Calculated properties

| Formula | Symmetry | System | Functional | Remark | Result |
|---|---|---|---|---|---|
| Hg2Mg2BeSe3Te2 | Cm | - | r2SCAN | - | absorption edge at α = 10 μm⁻¹ 2.324 eV; reflectivity at 589 nm 26.03 %; index of refraction at 589 nm 3.033; imaginary part of the refractive index at 589 nm 0.372; index of refraction at 193 nm 2.120; imaginary part of the refractive index at 193 nm 1.959 |
| TiHf₂Se₄Te₂ | - | neutral point defect Va_Hf (next to 3 Se and 3 Te) in a sheet, supercell size: 27 atoms, reference: pure elements | MS-PBEl | doubtful: it includes the strain energy of another functional's geometry | defect formation energy 4.81 eV |
| Ir₂MnHf (110) surface | Fm3̄m, #225 | 8.9 Å thick film | r2SCAN+rVV10 | - | work function φ 4.58 eV |
| In₂BaO₄ | P2₁/m, #11 | - | PBEsol | - | median ħω of optical transitions 7.748 eV |
| CuMgCa (100) surface | Pbcm, #57 | 17.1 Å thick film | HSEsol | doubtful: it includes the strain energy of another functional's geometry | E_surf 0.69 J/m2 |
| InGa3P2As2 | Cm | (010) surface, 8.0 Å film | HSE06@PBE | - | ionisation energy 5.52 eV |
| Cd₃Mg₃Se₄Te₂ | P3m1, #156 | point defect As_Te (next to 4 Cd), 1 out of 8 | r2SCAN | doubtful: the moment doesn't fit the electron count, so bands are partly filled on this k-mesh | calculated largest spacing between adjacent energy levels near the Fermi level 0.927 eV; calculated E_gap (HOMO-LUMO) 0.000 eV |
| Ni₃CoFe₄B₄ | Amm2, #38 | neutral point defect B_Fe (next to 4 B, 1 Co, 3 Fe and 7 Ni), supercell size: 36 atoms, reference: pure elements | PET-OMat-S (machine-learned potential) | - | defect formation energy 1.57 eV |
| Fe₃N₂ (100) surface | Pnma, #62 | 8.5 Å thick film | HISS | - | density of states N(E) averaged over approximately E_F ± 0.2 eV 0.055 states/eV per atom; spin polarization near the Fermi level -7.37 %; largest single-site spin moment (m_max) 3.374 μ_B |
| CuSrAs | - | slab model of the (112̄0) surface, slab thickness of about 8 Å, surface indexed in the ordered cell | HSE06 | doubtful: this k-mesh is coarse for a metal | ionisation energy 3.58 eV |
| Al₂CuCo | Fm3̄m, #225 | neutral point defect Al_Co, supercell size: 32 atoms, reference: pure elements | BEEF-vdW | doubtful: it includes the strain energy of another functional's geometry | defect formation energy 1.76 eV |
| PtLaMg | P31m, #157 | - | PBEsol | - | density of states N(E) averaged over approximately E_F ± 0.4 eV 0.709 states/eV per atom |
| In₄AgSbSe₈ | R3m, #160 | neutral point defect Sb_In (4-fold site), 28-site supercell | r2SCAN+SOC | - | density of states N(E) averaged over approximately E_F ± 0.4 eV 0.045 states/eV per atom |
| RhMg₂Sr (112̄0) surface | R3m, #160 | 11.5 Å thick film | HSE06 | - | calculated band gap E_g 0.00 eV |
| CoIrLaSi₂ | I4̄m2, #119 | point defect Mn_Co, 1 out of 5 | PBEsol | - | energy of substitution 0.34 eV |
| ordered Cd₀.₄Hg₀.₄Zn₀.₂Se (100) surface | I4̄m2, #119 | 6.4 Å thick film | PBEsol | - | ionisation energy 5.24 eV |